Al2 Co1 Ni2, (10-11) slab, with a thickness of about 9 Å, orientation given in the ordered crystal's own axes | HSE06 | net magnetization 0.46 μB per atom
Co2Ge3O8 (C2/m), (100) surface, 4.8 Å film | r2SCAN | net magnetization 0.46 μB per atom
Ni1 Pt3 (No. 166), (11-20) surface plane, 5.4 Å thick film | r2SCAN | net magnetization 0.58 μB per atom
Co1 Cu8 Fe1 Pt6 (No. 2) | HSE06 | net magnetization 0.36 μB per atom
Ba1 Cr1 Nb1 O6 Sr1 (No. 216) | HSE06 (remark: not the ground state) | net magnetization 0.30 μB per atom
Co4Ni3 (Immm), (110) surface, 10.0 Å film | r2SCAN | net magnetization 1.38 μB per atom
Ni1 Pd3 (No. 194), (0001) surface plane, 6.6 Å thick film | PBEsol | net magnetization 0.47 μB per atom
Cr2Pt6B (Fm-3m), (111) surface, 18.4 Å film | MS-PBEl | net magnetization 0.77 μB per atom
Al2 Au2 U1 (No. 67), (110) surface plane, 4.3 Å thick film | HSE03 (remark: not the ground state) | net magnetization 0.69 μB per atom
rutile VO2 (P42/mnm), (001) surface, 7.0 Å film | r2SCAN (remark: doubtful) | net magnetization 0.20 μB per atom
Co4 Rh3 Ti1 (No. 25) | PBEsol | net magnetization 0.56 μB per atom
CoCu3Al5 (I-4m2), (100) surface, 4.0 Å film | PBEsol | net magnetization 0.00 μB per atom
Ba1 Cl4 Eu3 H4 (No. 107) | LDA+U | net magnetization 1.75 μB per atom
NbV2Ga2, (001) film, about 10 Å thick ({110} on the underlying tetragonal axes) | HSE06 | net magnetization 0.63 μB per atom
Fe4 Ge2 Y1, (100) slab, ~7 Å thick, outermost Ge replaced by Sn | PBEsol | net magnetization 0.70 μB per atom
Co1 Gd1 Si3 (No. 107) | PBEsol+SOC | net magnetization 1.36 μB per atom
ThCr2Si2-type SmCo2Si2 | r2SCAN | net magnetization 1.15 μB per atom
Co1 Ir3 (No. 166), (11-20) surface plane, 4.0 Å thick film | r2SCAN | net magnetization 0.65 μB per atom
GdTlSe2 (R-3m) | MGGAC | net magnetization 1.75 μB per atom
Se1 Te1 U1 (No. 62), (110) surface plane, 5.5 Å thick film | PBEsol | net magnetization 0.67 μB per atom
Co1 Ru1 Sc2 (No. 225), (110) surface plane, 4.4 Å thick film | WC | net magnetization 0.21 μB per atom
ZrW2Cr3N6 (P312) | LDA | net magnetization 0.05 μB per atom
Mg4 O5 V1 (No. 87), (001) surface plane, 8.5 Å thick film | rMS-RPBEl (remark: not the ground state) | net magnetization 0.30 μB per atom
Cu1 O4 S1 (No. 112), (101) surface plane, 3.9 Å thick film | PBEsol | net magnetization 0.17 μB per atom